crystal; symmetry; case; theory; remark; mass-weighted displacement ΔQ between the charge states (+1/0) [amu^½ Å]; largest displacement of an atom between the charge states (+1/0) [Å]
monoclinic HfO2; P21/c; As on O's site, on the O site with 3 Hf neighbours at a mean 2.08 Å, net spin 0 μB at charge +1 and 1 μB at charge 0; DFT-HSE06; "it has rearranged away from the named sites; one charge is never the lowest (negative U)"; 5.23; 0.48